When BaIrZn2Ga (P4/mmm) is calculated with DFT (r2SCAN), the colour CIELAB (L*) is 69, the colour CIELAB (a*) is 0.00, the colour CIELAB (b*) is -6 and the colour CIELAB (C*) is 6.
When Ba₃Ag₂Zn (P4/mmm) is calculated with DFT (r2SCAN), the colour CIELAB (L*) is 67, the colour CIELAB (a*) is -2, the colour CIELAB (b*) is -18 and the colour CIELAB (C*) is 18.